DFT results

NbSn2S6 (C2/m), nanosheet, 1 monolayer by rVV10 -> vacuum work function 5.86 eV
Sr2CaSbBr3 (P4/mmm) by DFT-r2SCAN -> unit cell dimension a 6.393 Å, c 6.216 Å
Y2CoZn(110) slab (P4/mmm), 7.2 Å slab by DFT-r2SCAN -> spin polarization around the Fermi energy -10.07 %, maximum local spin moment 1.451 μB
V2Bi (I4/mmm) by DFT-r2SCAN -> unit cell dimension a 4.172 Å, c 12.82 Å, mass density 9.255 g/cc, mean nearest-neighbor separation 2.637 Å, average distance from V to its 4 nearest neighbors 2.518 Å
CoAs2O6(10-11) slab (P-31m), 12.1 Å slab by DFT-HSE06 (remark: not the ground state) -> ionization potential (IP) 8.42 eV
Fe2Pd8Ag(100) slab (C2/m), 19.8 Å slab by HSE12 (remark: doubtful: the cells may be in different spin or electronic states, so their differences needn't come from the stated change) -> magnetization M 0.85 Bohr magnetons per atom
RbZnP(11-20) slab (P6_3/mmc), 10.1 Å slab by PBEsol+U -> EA 2.49 eV
Ta2W2VC5 (I4/mmm), neutral O(i), calculated in a cell of 50 atoms by DFT-PBEsol -> DOS within ~0.4 eV of E_F 0.447 states/eV per atom